{"formula": "potassium fluoride (100) [Fm3̄m]/lanthanum zirconate (110) [Fd3̄m]", "xc": "r²SCAN+rVV10 with HSE06 band edges", "valence offset (film less substrate) [eV]": -2.15, "conduction offset (film less substrate) [eV]": 0.698}
{"formula": "GaBiGe₆O₁₆", "sg": "Pmmn, no. 59", "xc": "r2SCAN meta-GGA", "shear modulus [GPa]": 124, "Young's modulus [GPa]": 313}